- W_Ta defect at a depth of 3.7 Å in N-terminated ε-TaN(10$\bar{1}$1): BEEF-vdW on rescaled rev-vdW-DF2 geometries (remark: the same calculation in rev-vdW-DF2 missed its lab check on pure metals) W_Ta defect formation energy with chemical potentials from solid W and solid Ta 2.21 eV
- Cu_Ni defect 1.4 Å beneath the Al-terminated (100) surface of NiAl: rev-vdW-DF2 (remark: this method missed its lab check on pure metals; the clean slab may be magnetic) ΔE for host + Cu(s) → host with Cu replacing one Ni + Ni(s, ferromagnetic) 0.88 eV
- Si/Ti-terminated Ti$_{5}$Si$_{3}$(0001) with one Ti atom 0.2 Å below the surface replaced by Zn: BEEF-vdW on rescaled rev-vdW-DF2 geometries (remark: the same calculation in rev-vdW-DF2 missed its lab check on pure metals) Zn_Ti defect formation energy with chemical potentials from solid Zn and solid Ti 0.44 eV, energy of the impurity at this site relative to the same kind of site 5.1 Å deep (negative means more stable here) -1.31 eV
- Zr in place of one Pt atom 2.3 Å below the Pt(111) surface: RPBE on rescaled rev-vdW-DF2 geometries (remark: the same calculation in rev-vdW-DF2 missed its lab check on pure metals) Zr_Pt defect formation energy with chemical potentials from solid Zr and solid Pt -4.73 eV, energy of the impurity at this site relative to the same kind of site 4.6 Å deep (negative means more stable here) -0.45 eV